Computed values

Ca-Mg compound Ca3Mg4 (I4/mmm, #139) / DFT (r2SCAN) / average Bader charge of Ca 1.11 e / average Bader charge of Mg -0.83 e
Ti8AlGe2 (C2/m) / DFT (r2SCAN) / average Bader charge of Ti 0.60 e / average Bader charge of Al -1.10 e / average Bader charge of Ge -1.84 e
calcium lanthanum telluride (Ca5LaTe6) (C2/m, #12) / r2SCAN+rVV10 / average Bader charge of Ca 1.45 e / average Bader charge of La 1.65 e / average Bader charge of Te -1.48 e
Fe-Pd-Cu compound Fe2Pd4Cu3 (C2/m, #12) / DFT (r2SCAN) / average Bader charge of Fe 0.73 e / average Bader charge of Pd -0.44 e / average Bader charge of Cu 0.09 e
Sr-Ca-Mg compound SrCa6Mg (R-3m, #166) / DFT (r2SCAN) / average Bader charge of Sr 1.01 e / average Bader charge of Ca 0.19 e / average Bader charge of Mg -2.16 e
La-Mn-Ir compound La2MnIr3 (R-3m, #166) / DFT (r2SCAN) / average Bader charge of La 1.38 e / average Bader charge of Mn 0.63 e / average Bader charge of Ir -1.13 e
HgSn3SbAs (P21/m) / r2SCAN+rVV10 / average Bader charge of Hg -0.34 e / average Bader charge of Sn 0.41 e / average Bader charge of Sb -0.14 e / average Bader charge of As -0.77 e
rubidium strontium manganese iodide (Rb2SrMnI6) (R-3, #148) / r2SCAN+U+rVV10 / average Bader charge of Rb 0.85 e / average Bader charge of Sr 1.53 e / average Bader charge of Mn 1.25 e / average Bader charge of I -0.75 e
Zr-Ru-Rh-Ga compound Zr3RuRh2Ga3 (P-62m, #189) / DFT (r2SCAN) / average Bader charge of Zr 1.59 e / average Bader charge of Ru -1.10 e / average Bader charge of Rh -1.58 e / average Bader charge of Ga -0.17 e
C4H6ClN3O4 (P21/c) / r2SCAN+rVV10 / average Bader charge of C 0.71 e / average Bader charge of H 0.34 e / average Bader charge of O -1.05 e / average Bader charge of N -1.32 e / average Bader charge of Cl 3.31 e
NpIBr6 (C2/m, #12) / r2SCAN+rVV10 / average Bader charge of Np 2.12 e / average Bader charge of I 0.25 e / average Bader charge of Br -0.40 e
B11 ZrAg (P4/nmm, #129) / DFT (r2SCAN) / average Bader charge of Ag -0.78 e